DFT results

InAl2As3(11-20) surface [P3m1], d_slab = 6.2 Å / DFT (PBE) / surface energy γ: 0.62 J m⁻²
ordered In0.5Al0.5N(11-20) surface [P3m1], d_slab = 6.6 Å / DFT (PBEsol) / surface energy γ: 1.52 J m⁻²
ScTaO4 [P-1], (010) surface, 5.1 Å film / MACE-MPA-0 (machine-learned potential) / surface energy γ: 1.63 J m⁻²
TiNbN2(11-20) surface [P3m1], d_slab = 6.4 Å / DFT (PBE) / surface energy γ: 1.29 J m⁻²